Computed values

Compound  Space group  Case  Theory  Calculated smallest direct gap [eV]
cubic perovskite MgKF3  #221  +1.2% biaxial strain parallel to (001)  GW (G0W0 from PBE)  11.26